When AlMe2Cl adsorbed on bare Si(111), with adatoms and rest atoms (2×2) (coverage 0.65 per nm², reacted: split into AlCH3Cl (on Si) and CH3 (on Si), 1 Al-C bond opened) is calculated with RPBE-D3//r2SCAN+rVV10 (remark: the same calculation in r2SCAN+rVV10 missed its lab check; counts from the monomer, though the vapour can be largely dimers; other products may be lower), the reactive chemisorption energy, gas-phase reference (negative = exothermic) is -2.23 eV.